DFT results

| compound | case | method | remark | reaction energy relative to isolated adsorbed species, without coadsorbate interactions [eV] |
|---|---|---|---|---|
| the reaction CH3CH2I* → C2H5* + I* on Mo(110) precovered with 10.7 F per nm² | 1.12 nm² cell | optB88-vdW//rev-vdW-DF2 | not checked against measurements; the layer rearranges into a higher form than its reference, and a lower one may exist; the layer has a lower arrangement that the search missed | -1.48 |
| reaction SiIN(CH₃)₂* → N(CH₃)₂* + SiI* on Mo/Si-terminated tetragonal MoSi₂(110) | - | r2SCAN+rVV10//rev-vdW-DF2 | not checked against measurements; an adsorbate has partly split | 0.33 |